r2SCAN gives Ti2NiIrCu2Al2 (P-4m2) a stiffness coefficient c11 of 294 GPa, a stiffness coefficient c12 of 81.0 GPa, a stiffness coefficient c13 of 159 GPa, a stiffness coefficient c33 of 221 GPa, a stiffness coefficient c44 of 101 GPa and a stiffness coefficient c66 of 28.8 GPa. r2SCAN+rVV10 gives C14H11NO3 (P21, #4) a ΔE_hull of 359 meV/atom, a cohesive energy of 5.11 eV per atom and a ρ of 1.39 g/cm3. r2SCAN gives the Co-Ni-Cu-Ga compound CoNiCuGa (F-43m, #216) a ħω_p (intraband, unscreened) of 5.07 eV, an energy of the lowest plasmon mode of 14.92 eV, a localised surface plasmon Q factor (−ε_1/ε_2) for 633 nm light of 0.72, a solar absorptance of an opaque sample of 35 %, a T_lum (film thickness 10 nm) of 33 % and an absorptive part ε_2 of the interband dielectric function averaged from 800 to 2500 nm of 42. r2SCAN gives Y2ScRu (Imm2) an electronic DOS at the Fermi energy of 0.86 per eV per atom.